Calculated properties

Calculations on orthorhombic Pd₅In₆ in Immm, no. 71 with r2SCAN yield an elastic constant C11 of 169 GPa, an elastic constant C12 of 103 GPa, an elastic constant C13 of 69.7 GPa, an elastic constant C22 of 144 GPa, an elastic constant C23 of 105 GPa and an elastic constant C33 of 175 GPa. Calculations on CaHf3Zr2N6 in C2/m with r2SCAN yield an elastic constant C44 of 201 GPa, an elastic constant C55 of 155 GPa, an elastic constant C66 of 155 GPa, an elastic constant C15 of 29.9 GPa, an elastic constant C25 of -13.1 GPa and an elastic constant C35 of 0.9 GPa. Calculations on monoclinic DyWO₄Cl in C2/m, no. 12 with r2SCAN yield an elastic constant C11 of 156 GPa, an elastic constant C12 of 44.0 GPa, an elastic constant C13 of 68.9 GPa, an elastic constant C22 of 167 GPa, an elastic constant C23 of 27.6 GPa and an elastic constant C33 of 125 GPa. With r2SCAN, we obtain for orthorhombic NbMnP in Pnma, no. 62 an elastic constant C11 of 348 GPa, an elastic constant C12 of 155 GPa, an elastic constant C13 of 85.5 GPa, an elastic constant C22 of 316 GPa, an elastic constant C23 of 114 GPa and an elastic constant C33 of 289 GPa. Calculations on triclinic C₁₆H₁₈N₂O₉ in P1, no. 1 with r2SCAN+rVV10 yield an elastic constant C44 of 11.6 GPa, an elastic constant C55 of 3.7 GPa, an elastic constant C66 of 9.0 GPa, an elastic constant C14 of -0.2 GPa, an elastic constant C15 of 0.8 GPa and an elastic constant C16 of -0.6 GPa. With r2SCAN, we obtain for rhombohedral Li₇Cu₂N₃ in R3̄m, no. 166 an elastic constant C11 of 123 GPa, an elastic constant C12 of 28.3 GPa, an elastic constant C13 of 22.8 GPa, an elastic constant C33 of 292 GPa, an elastic constant C44 of 26.2 GPa and an elastic constant C14 of -0.2 GPa. With r2SCAN, we obtain for Mn2RhIr6 in C2/m an elastic constant C46 of -7.9 GPa. With r2SCAN+rVV10, we obtain for monoclinic NaSb in P2₁/c, no. 14 an elastic constant C11 of 37.1 GPa, an elastic constant C12 of 16.0 GPa, an elastic constant C13 of 16.1 GPa, an elastic constant C22 of 48.4 GPa, an elastic constant C23 of 14.3 GPa and an elastic constant C33 of 37.3 GPa. With r2SCAN, we obtain for rhombohedral Ti₂MnPdSb₂ in R3m, no. 160 an elastic constant C11 of 171 GPa, an elastic constant C12 of 68.3 GPa, an elastic constant C13 of 60.9 GPa, an elastic constant C33 of 180 GPa, an elastic constant C44 of 49.5 GPa and an elastic constant C14 of -9.5 GPa. Calculations on RbAuH4 in C2/c with r2SCAN yield an elastic constant C11 of 22.0 GPa, an elastic constant C12 of 7.7 GPa, an elastic constant C13 of 10.4 GPa, an elastic constant C22 of 18.8 GPa, an elastic constant C23 of 8.6 GPa and an elastic constant C33 of 11.9 GPa. Calculations on rhombohedral CaCuAu₄Al₂ in R3̄m, no. 166 with r2SCAN yield an elastic constant C11 of 169 GPa, an elastic constant C12 of 86.5 GPa, an elastic constant C13 of 63.8 GPa, an elastic constant C33 of 85.5 GPa, an elastic constant C44 of 30.1 GPa and an elastic constant C14 of -17.9 GPa. With r2SCAN+rVV10, we obtain for orthorhombic La₅Al₂Te₂ in Cmce, no. 64 an elastic constant C44 of 27.0 GPa, an elastic constant C55 of 25.2 GPa and an elastic constant C66 of 12.9 GPa.